With DFT-r2SCAN, we obtain for the (100) surface of Hf4TiN5 (I4/m) (ending in half a plane of TiN over HfN) an outward relaxation of surface Ti atoms relative to the slab center of -0.28 Å and an outward relaxation of surface N atoms relative to the slab center of -0.10 Å.